Calculated properties

According to r2SCAN meta-GGA, La₂Fe₂Se₅ [Cmc2₁, No. 36] has an E_f of -1.4 eV/atom.

According to r2SCAN meta-GGA, α-aluminum fluoride [R-3c, No. 167] has an E_f of -3.9 eV/atom. When it is measured, the formation enthalpy is -1498 kJ/mol (single crystal).